With HSE06, we obtain for the SrTiN2 (100) surface (P4/nmm) (thickness t = 9.6 Å) a surface energy of 1.3 J/m2. Calculations on the (110) surface of TaW4Ir5 (P4/mmm) (3.9 Å film) with HSE06 (remark: doubtful: it includes the strain energy of another functional's geometry) yield a surface energy of 3.4 J/m2. Calculations on the ordered PtGe0.5Sn0.5 (100) surface (Pmmn) (thickness t = 6.0 Å) with PET-OMAD-S (machine-learned potential) yield a surface energy of 1.1 J/m2. With r2SCAN, we obtain for the (10-10) surface of Rb2NaIrBr6 (P-3m1) (19.1 Å film) a surface energy of 0.1 J/m2. Calculations on the SrCuO4 (001) surface (P-1) (thickness t = 6.1 Å) with PBEsol yield a surface energy of 0.6 J/m2. With PBEsol, we obtain for the BaAg2SiSe2Te2 (100) surface (C2) (thickness t = 11.0 Å) a surface energy of 0.2 J/m2. Calculations on the MgTl2SiTe4 (100) surface (I-42m) (thickness t = 8.3 Å) with HSE06 yield a surface energy of 0.1 J/m2. With r2SCAN, we obtain for the ordered Si1.5Ge0.5C (100) surface (Pmn21) (thickness t = 6.2 Å) a surface energy of 1.7 J/m2. With LDA, we obtain for the IrRh2Pt (110) surface (P4/mmm) (thickness t = 7.6 Å) (remark: doubtful: it includes the strain energy of another functional's geometry) a surface energy of 3.3 J/m2. Calculations on the (11-20) surface of TiTa2Ru4Al (R-3m) (6.5 Å film) with HSE06 (remark: doubtful: it includes the strain energy of another functional's geometry) yield a surface energy of 2.9 J/m2. With HSE06, we obtain for the (10-10) surface of Mg2In7 (P-31m) (10.3 Å film) (remark: doubtful: it includes the strain energy of another functional's geometry) a surface energy of 0.5 J/m2. Calculations on the Au5Sn4 (101) surface (I4/m) (thickness t = 11.3 Å) with BEEF-vdW (remark: doubtful: it includes the strain energy of another functional's geometry) yield a surface energy of 0.3 J/m2.